DFT results

crystal  space group  method  remark  energy of mixing from Sn2Ge3Se2Te3 and Sn2Ge3Se2S3 in the Cm structure [meV/atom]
monoclinic Sn2Ge3Se2Te2S  Cm  B3PW91  doubtful: it includes the strain energy of another functional's geometry  23.65
monoclinic Sn2Ge3Se2TeS2  Cm  PET-OMat-S (machine-learned potential)  doubtful: the cell and its end members may not have kept one structure  4.171